Calculated properties

* thermal atomic layer deposition of Mo on Mo(110) using Mo((CH3)3CN)2Cl2 followed by H2, doses: 10 Pa for 2 s then 100 Pa for 10 s, with 5 s purges: a mean-field microkinetic model on r2SCAN+rVV10//rev-vdW-DF2 (worse than guessing on published processes) (remark: this model missed its lab check; the model has no sink for the precursor's carbon, so any that stays limits growth; no growth of Mo, with solid MoC favoured; that may be false, as this functional puts deposition too far uphill; not yet steady) net growth per cycle of molybdenum at a deposition temperature of 300 °C 0.00 atoms/nm², net growth per cycle of molybdenum at a deposition temperature of 400 °C 0.036 atoms/nm²
* Mo3Si thermal ALD (substrate: Si-terminated Mo3Si(110), first pulse: Mo(N(CH3)2)4, second pulse: SiH2Cl2), doses: 10 Pa for 2 s then 100 Pa for 10 s, with 5 s purges: a mean-field microkinetic model on rev-vdW-DF2 (worse than guessing on published processes) (remark: this model missed its lab check; growth from the precursor alone may be false; the model has no sink for the precursor's carbon, so any that stays limits growth; some by-products' volatility is assumed; saturation is unsure, as dense layers rebuild the surface; unlimited, CVD-like growth from an endless supply of gas, off the film's composition, with solid C favoured; the precursor alone deposits more if its residues can form a compound) net growth per cycle of molybdenum at a deposition temperature of 200 °C 0.39 atoms/nm², net growth per cycle of silicon at a deposition temperature of 200 °C 0.79 atoms/nm²
* MoSi2 thermal ALD with alternating MoO2Cl2 and SiH3N(CH3)2 pulses, MoO2Cl2 first, on Si-terminated tetragonal MoSi2(112), doses: 10 Pa for 2 s then 100 Pa for 10 s, with 5 s purges: a mean-field microkinetic model on rev-vdW-DF2 (worse than guessing on published processes) (remark: this model missed its lab check; some by-products' volatility is assumed; saturation is unsure, as dense layers rebuild the surface; no growth of MoSi2, with solid SiO2 favoured; that may be false, as this functional puts deposition too far uphill; not yet steady) net growth per cycle of molybdenum at a deposition temperature of 200 °C 0.00 atoms/nm², net growth per cycle of silicon at a deposition temperature of 200 °C 0.068 atoms/nm²